{"compound": "a free-standing (001) film of 6 cation layers cut from monoclinic (P21/c) Hf0.5Zr0.5O2", "system": "Hf and Zr in alternate planes, 2×1 cell, bare, doped with 2 Sm for Hf and 1 O vacancy per 53 Å² cell, dopants in the middle layers", "method": "one-shot HSE06 on r²SCAN+rVV10 orbitals and geometries", "remark": "not checked against measurements; includes a rearrangement of a face", "Sm substitution energy, bixbyite-structure Sm2O3 consumed and monoclinic HfO2 produced [eV per Sm]": 0.557}